Computed values

When Heusler FeCo$_2$In is calculated with r2SCAN meta-GGA, the bulk modulus B$_0$ is 162 GPa.

We ran PET-MAD-S 1.6 (machine-learned potential) on ordered WSTe$_{0.5}$Se$_{0.5}$ in Imm2 and found that its bulk modulus B$_0$ is 65 GPa.